At the PBEsol level, a single Ni adatom on Hf(0001) shows a nearest-neighbour distance to Hf at the preferred adsorption site of 2.48 angstrom, an adsorption height at the most stable site, measured from the clean surface's topmost atom of 1.72 angstrom, an adatom local spin magnetic moment, magnitude, by Hirshfeld analysis at the energetically most favourable site of 0.00 Bohr magnetons and an energy of the hcp hollow relative to the fcc hollow of 0.226 eV.